Simulation summary

With ωB97M-V/SMD//B3LYP-D4, we obtain for the oxidative reaction of H₂O₂ with the Si–H bond of SiH(GeH₃)(OH)–H (a molecular model of SiGe) in aqueous medium (explicit solvation by 3 extra waters, 1 molar etchant, oxidation in more than one elementary step) (remark: this method missed its lab check; the change with temperature is unreliable) an overall free-energy barrier ΔG‡ (80 °C, largest climb from the reactants or any earlier minimum) of 139.0 kJ/mol and a log10 of the reaction rate per bond in 1/s from the Eyring equation at 80 °C with 1 M etchant of -7.7.
Calculations on the removal of one surface atom as H2O(g) on α-quartz SiO2(10-10) with 7.6 vicinal silanols per nm², after adsorbing 0.8 HCl per nm² (surface area of 1.31 nm² per cell) with rev-vdW-DF2//r2SCAN+rVV10 (remark: not checked against measurements; an upper bound) yield a removal energy at the easiest site found, with any ligands taken from the surface of 0.88 eV.
With PBEsol ΔSCF on r2SCAN+rVV10 geometries, we obtain for an Al atom (in C4H10AlO; bonded to O and C, and to 2 N of the surface) of reacted AlMe2(OiPr) (split into C4H10AlO (on Al and N) and CH3 (on Al)) on bare (10-10) face of AlN (surface coverage 0.59 nm⁻²) (remark: its lab check passed, but had no case like this; its calibration, in a metal, may not carry over; other products may be lower) an Al 2p3/2 binding energy (referenced to the vacuum level of the adsorbate-free surface, calibrated to one measured line) of 78.83 eV.
Calculations on the reaction AlH(N(CH3)2)* → AlH* + N(CH3)2* on Al/Ru-terminated RuAl(110) with harmonic transition-state theory on rev-vdW-DF2 (remark: this method missed its lab check on barriers) yield a 200 °C forward rate constant, log10(k/s⁻¹) of 1.1, a 300 °C forward rate constant, log10(k/s⁻¹) of 2.9, a 400 °C forward rate constant, log10(k/s⁻¹) of 4.1 and a log10 of the backward rate constant in site⁻¹ s⁻¹ at 300 °C and unit coverages of 9.8.
With DD-r2SCAN, we obtain for a technetium substitutional on aluminum (Tc_Al) in sapphire (alumina) (net magnetization 3 μB (q = +1), 2 μB (q = 0)) (remark: such values missed their lab check) an Eem^vert (e⁻ capture, initial q = +1) of 4.04 eV, a vertical optical transition energy for electron ionization at q = 0 of 6.27 eV, a classical (Franck-Condon) emission energy for radiative hole capture at charge 0 of 3.87 eV and an E_abs for hole photoemission to the valence band from q = +1 (vertical) of 6.11 eV.
With r2SCAN+rVV10//rev-vdW-DF2, we obtain for the reaction Rh(CH2CHCHCH2)(Cp)* → Rh(CH2CHCHCH)(Cp)* + H* on Rh(111) precovered with 7.6 CO per nm² (in-plane cell area 1.57 nm²) (remark: the same calculation in rev-vdW-DF2 missed its lab check on clean surfaces' barriers; only an estimate, as no saddle converged; the slab's lower magnetic state isn't used; it binds differently on the clean surface) a TS energy shift, covered minus clean surface, gas-referenced of 0.59 eV.
Calculations on the recoil ejection of H from the surface of monoclinic HfO₂(001) hydroxylated with 7.6 bridging OH/nm² (PKA: outermost H with 1 H–O bond to the surface, direction: outward normal, cell: 1.06 nm², temperature: 0 K) with r2SCAN molecular dynamics (remark: not checked against measurements; a weaker kick sends it skimming sideways, and might free it in the end) yield a recoil ejection threshold of 6.32 eV and a threshold recoil energy / frozen-atom removal energy of 1.23.
With RPBE on rescaled r2SCAN geometries, we obtain for a suspended (001)-oriented film, 3.12 nm in thickness, of tetragonal tungsten disilicide (WSi₂) [I4/mmm, no. 139] (24-atomic-layer slab, both surfaces Si-terminated, unrelaxed spacing of 1.29 Å to the subsurface W layer, T = 300 K, transport along [110]) (remark: not checked against measurements) a G_ball/W of 8.29 G₀/nm, a specific ballistic conductance Gb/A of 0.204 ×10¹⁵ S/m², a bulk-normalized ballistic conductance per area of 1.53 and a conductivity relative to bulk at the same constant relaxation time of 1.20.
With r2SCAN+rVV10, we obtain for the reaction Si-C + H2 → Si-H + H-C of one molecule with one Si-C bond in Si₄₆N₃₂C₂₆H₂₈ model of a-SiCN:H at 21 at% H (scissile bond 2.03 Å, one site picked for a low-lying TS, Si reaction center bound to 2 N and 2 C, departing C bound to 4 Si at 112°, 121° and 131° from the scissile bond) (remark: this method missed its lab check on reaction energies; the glass is a bond-switching model; this glass's gap and easiest reactions may be those of defects) a free energy change of the reaction at 25 °C with every gaseous species at 1 bar of 0.21 eV, a free energy change of the reaction at 400 °C with every gaseous species at 1 bar of 0.74 eV and a free energy change of the reaction at 900 °C with every gaseous species at 1 bar of 1.46 eV.
Calculations on wurtzite BeO with Mg on 8.33% of the cation sites (stress-free, one quasi-random Be44Mg4O48 cell, uniform polarization reversal through the layered hexagonal structure) with r2SCAN+rVV10 yield a c-axis spontaneous polarization, half the polarization change on switching of 117.6 μC/cm², a mean anion travel with respect to the cation sublattice of 1.060 Å and an anion effective charge Z_eff averaged over its displacement of -1.99 e.
Calculations on interstitial Ti in amorphous Ni₅₀Ta₅₀ (largest-void insertion with ionic relaxation, mean of the per-site values) with RPBE on r2SCAN geometries (remark: the same calculation in r2SCAN missed its lab check; a learned potential made the glass; single hops understate the barrier to diffusion) yield a minimum single-hop barrier of 1.41 eV.
Calculations on Mg at the Σ5 (210)[001] symmetric tilt grain boundary in fcc Al (1.12 solute atoms per nm²) with RPBE (remark: the same calculation in r2SCAN missed its lab check) yield an impurity segregation energy at its preferred segregation site, relative to its preferred site in bulk aluminum (negative if bound) of -0.34 eV.
With LAK on r2SCAN geometries, we obtain for an O atom (bonded to 2 In and 2 Ga; 3.11 Å from the defect) at an O vacancy (charge 0; the missing O was bonded to 2 Ga and 1 Zn; nearest metals Ga at 1.6 Å, Ga at 1.7 Å, Zn at 2.7 Å, Ga at 3.4 Å and Zn at 3.5 Å) in amorphous InGaZnO_x (In/Ga/Zn molar ratio 2/3/1) (remark: such values missed their lab check; a learned potential made the glass) a ¹⁷O quadrupole coupling C_Q (eQV_zz/h) of 3.55 MHz.
With binary-encounter-Bethe (BEB) theory on G0W0 levels//ωB97X-D3(BJ), we obtain for gaseous SiClBrI (name: bromochloroiodosilyl radical) (remark: this method missed its lab check) a maximum of the total ionization cross section σ_ion(E) for electron collisions of 16.3 Å².
With PBE0-D3(BJ) on r2SCAN+rVV10 geometries, we obtain for the reaction In-O + H2 → In-H + H-O of one molecule with one In-O bond in amorphous-phase In₂O₃ (for one 2.11 Å bond chosen for a low-energy transition state, attacked In bonded to 5 O, leaving O bonded to 4 In at 105°, 109° and 121° to that bond) (remark: a learned potential made the glass) a calculated band gap Eg at Γ of the pristine host (no molecule present) of 2.84 eV.
Calculations on vacant O site in amorphous In–Ga–Zn oxide (In:Ga:Zn = 5:1:6) (162-atom cell, configuration 3) with HSE06 (relaxed in HSE06) + transition-state theory with r2SCAN prefactors (remark: a learned potential made the glass; not checked against measurements; corrected for the glass's own relaxation) yield a log10 D (cm²/s) at 100 °C, q = +2 of -22.7.
With PBEsol on HSE06 geometries, we obtain for a substitutional selenium atom adjacent to a substitutional nitrogen atom (Se_Si–N_Si) in diamond cubic silicon [Fd-3m, no. 227] (charge 0, spin 1/2, about C3v symmetry, nucleus: Si with 3 Si at 2.33 to 2.35 Å and 1 Se at 2.42 Å, with the most spin, mean of 3 alike) (remark: the cell is far too small for this state; sensitive to the k-mesh) a ∫(ρ↑ − ρ↓) dV over the atom's Voronoi cell of 0.050 electrons.
With TASK, we obtain for Ge at an interstitial site near the interface between HfO₂/SiO₂ and strained Si₀.₇₅Ge₀.₂₅(001) (in-plane lattice parameter of Si) (0.9 Å into the Si0.75Ge0.25 from interface 4, the lower (001) face of Si0.75Ge0.25 against SiO2, bonded to 3 O at charge +2, bonded to 2 Si at charge -1) (remark: one site in one model; its depth differs with its charge; the same calculation in HSE06 missed its lab check) an effective correlation energy U for defect charge q = +1 of 0.23 eV.
Calculations on the reaction NH3(g) → NH2* + H* (dissociative adsorption; NH2 goes to the Ga atom and H to the N atom) at two bonded surface atoms (bare Ga and bare N) on −1.5% biaxially strained clean GaN(10-10) (A = 1.28 nm² per surface cell) with ωB97M-V//r2SCAN+rVV10 (remark: r2SCAN+rVV10 missed its lab check on barriers; a state may be no true minimum) yield an activation energy for the back reaction of 1.35 eV.
With DFT-r2SCAN, we obtain for an O atom (bonded to 1 Ga and 2 Zn; 2.69 Å from the defect) at an O vacancy (charge +2; the missing O was bonded to 2 Ga and 1 Zn; nearest metals Ga at 1.9 Å, Zn at 2.2 Å, Zn at 3.3 Å, Zn at 3.5 Å and Zn at 3.5 Å) in non-crystalline Ga-Zn oxide of metal composition Ga:Zn = 1:5 (remark: such values missed their lab check; a learned potential made the glass; includes a lasting rearrangement of the glass) a ¹⁷O quadrupole coupling C_Q (eQV_zz/h) of 5.24 MHz and an asymmetry parameter of the nuclear quadrupole interaction of 0.86.
Calculations on amorphous solid Ti₃₆Si₂₄N₄₀ (rapidly cooled from the liquid state) with DFT-PBEsol (remark: not fully relaxed; a learned potential made the glass) yield a mass density (ρm) of 3.95 g/cm3.
With optB88-vdW//rev-vdW-DF2, we obtain for Si₂Cl₆ adsorbed on the Co/Si-terminated (100) surface of CoSi precovered with 2.6 Me-amd per nm² (1.56 nm² cell, Me-amd: N,N'-dimethylacetamidinate) (remark: the same calculation in rev-vdW-DF2 missed its lab check on clean surfaces) an adsorbate binding energy (negative = attractive) of -1.50 eV.
With transition-state theory on RPBE with r2SCAN+rVV10's prefactor, we obtain for Ni/Cu(100) (single adatom, 3% biaxial compression) (remark: not checked against measurements; the prefactor is assumed, and may be tenfold off) a rate per path of the adatom exchange mechanism with a surface-layer atom at 25 °C of 0.015 s⁻¹, a rate per path of the adatom exchange mechanism with a surface-layer atom at 100 °C of 11 s⁻¹, a rate per path of the adatom exchange mechanism with a surface-layer atom at 250 °C of 22000 s⁻¹ and a rate per path of the adatom exchange mechanism with a surface-layer atom at 400 °C of 1.5e+06 s⁻¹.
Calculations on the gas-phase ligand-exchange reaction IrF₆ + Ga(CH₃)₃ → Ir(CH₃)F₅ + Ga(CH₃)₂F with PBE0-D3(BJ)//ωB97X-D3(BJ) (remark: not checked against measurements; strong spin-orbit coupling is left out) yield a heat of reaction ΔH at 298 K of -126.1 kJ/mol.
With DFT-r2SCAN, we obtain for an O atom (bonded to 1 In and 3 Ga at 1.89 to 2.16 Å) in non-crystalline In-Ga oxide of metal composition In:Ga = 2:1 (pristine structure from quench run 4) (remark: such values missed their lab check; a learned potential made the glass) a ¹⁷O quadrupole coupling C_Q (eQV_zz/h) of 2.68 MHz and an asymmetry parameter of the nuclear quadrupole interaction of 0.47.
With TASK, we obtain for near-interface N vacancy in Si₃N₄/GaN(1-100) (3.4 Å from the interface 2 plane, in GaN, coordinated to 4 Ga) (remark: one site in one model; shallow levels aren't counted) a stable charge state at the VBM of GaN of 1 e and a most stable defect charge when the Fermi energy is at the bottom of the GaN conduction band of -1 e.
With DFT-HSE06, we obtain for a Ga vacancy near the interface of HfO2 on GaN(0001) (1.6 Å into the GaN from interface 2, the N face, (000-1), of GaN against HfO2, at a site bonded to 4 N) (remark: one site in one model) a total spin magnetization in charge state 0 of 1 Bohr magnetons, a R_min(N-N) across the vacancy (charge 0) of 1.33 Å and a peak single-atom spin from Hirshfeld population analysis, on N, in the 0 charge state of 0.50 Bohr magnetons.
With detailed balance with unit sticking on r2SCAN+rVV10//rev-vdW-DF2, we obtain for HiPr-amd adsorbed on Al/Cu-terminated θ-CuAl2(101) (HiPr-amd: N,N'-diisopropylacetamidine) (remark: the same calculation in rev-vdW-DF2 missed its lab check on binding energies) a log₁₀ of the desorption rate coefficient in s⁻¹ at 200 °C of 1.6, a log₁₀ of the desorption rate coefficient in s⁻¹ at 300 °C of 4.6 and a log₁₀ of the desorption rate coefficient in s⁻¹ at 400 °C of 6.6.
With DFT-r2SCAN, we obtain for an O atom (bonded to 4 In; 1.64 Å from the defect) at an O vacancy (charge +2; the missing O was bonded to 4 In; nearest metals In at 2.0 Å, In at 2.2 Å, In at 2.3 Å, In at 2.3 Å and Ga at 3.4 Å) in amorphous InGaZnO_x (In/Ga/Zn molar ratio 10/1/1) (remark: such values missed their lab check; a learned potential made the glass) a ¹⁷O quadrupole coupling C_Q (eQV_zz/h) of -2.64 MHz and an asymmetry parameter of the nuclear quadrupole interaction of 0.30.
Calculations on MgZnO₂ (Pmc21) with Ga replacing 6.25% of the Mg atoms, i.e. 1.3×10²¹ Ga atoms per cm³ (ordered alloy phase, periodic dopants in the neutral charge state, undoped r2SCAN lattice vectors, spin-orbit effects omitted) with TASK on r2SCAN geometries (remark: the same calculation in HSE06 missed its lab check) yield a Burstein–Moss shift ΔEBM (undoped host, rigid bands, same electron concentration) of 1.032 eV, a m*_opt (undoped host, rigid bands, same electron concentration) of 0.515 m_0 and an unscreened plasma energy Ep for an equal density of conduction electrons in the frozen band structure of the undoped crystal of 1.88 eV.
With HSE06 on r2SCAN geometries, we obtain for the 48 Zn atoms in amorphous InGaZnO_x (In/Ga/Zn molar ratio 1/1/4) (pristine structure from quench run 6) (remark: such values missed their lab check; a learned potential made the glass) an overall mean magnitude of the ⁶⁷Zn NMR quadrupolar coupling C_Q of 19.6 MHz, a mean absolute ⁶⁷Zn C_Q of the 43 ZnO4 sites of 19.8 MHz and a mean absolute ⁶⁷Zn C_Q of the 5 ZnO5 sites of 18.3 MHz.
With PBEsol (partly with r2SCAN force constants) + T-matrix, we obtain for a gallium substitutional on silicon (Ga_Si) in β-silicon nitride [P6₃/m, no. 176] (net charge -1 e) (remark: not checked against measurements; the defect's scattering is probably a little low; a charged defect's resonance can depend on the cell's size; this method makes the pure crystal's conductivity far too high) a lowest phonon scattering resonance frequency (sharp or broad) from phase-shift analysis of 5.0 THz.